Computed values

Crystal  System  Functional  Remark  Reaction energy (each species adsorbed separately) [eV]
*CH3C(C)C(C)CH2 → *CH2C(C)C(C)CH2 + *H on Ru(0001) predosed with oxygen to 3.9 atoms nm⁻²  surface cell area 1.02 nm²  RPBE//rev-vdW-DF2  not checked against measurements; the layer rearranges into a higher form than its reference, and a lower one may exist  0.56